Calculated properties

When CaTl2Se2O8 (R-3m) is calculated with HISS+SOC, the calculated band-gap energy is 5.59 eV. We ran r2SCAN+rVV10 on C26H10F4S4 (P2_1/c) (at 1 gigapascals) and found that its calculated band-gap energy is 2.04 eV.